We ran SevenNet-l3i5 (machine-learned potential) on tetragonal CaNi2In2 (I4/mmm, #139) (remark: without LO-TO splitting) and found that its ω_max(Γ) is 252 cm-1.

We ran DFT (PBEsol) on rhombohedral Cd5HgSbSe5 (R3, #146) (close pair) and found that its pair association energy (negative favors association) is -0.720 eV.

We ran HSE06+D3 on monoclinic In2Al5GaTe4S4 (Cm, #8) and found that its calculated VBM–CBM gap is 0.63 eV.

We ran DFT (PBEsol) on a neutral Ga-on-Al antisite (site 3 of 3) in In3Ga2Al3P8 (Pm) (32-atom cell, from the pure elements) and found that its formation enthalpy is 0.36 eV.

We ran r2SCAN+rVV10 on neutral V_Ta (next to 6 Se) in trigonal TaWSe2Te2 (P3m1, #156) (36-atom cell) and found that its greatest distance moved by any host atom is 2.018 angstrom.

We ran AM05 on neutral Ga_Pt (next to 3 Ca, 2 Ga and 4 Sn) in monoclinic Ca2Pt2GaSn3 (Cm, #8) (32-atom cell) and found that its density of states within about 0.4 eV of the Fermi energy is 0.333 states/eV per atom.

We ran r2SCAN meta-GGA on a neutral O interstitial in YCd2BiO6 (R3) (30-atom cell) and found that its greatest distance moved by any host atom is 0.666 angstrom.

When monoclinic MgAlGaO4 (Cm, #8) is calculated with GW (G0W0 from HSE06), the calculated VBM–CBM gap is 6.42 eV.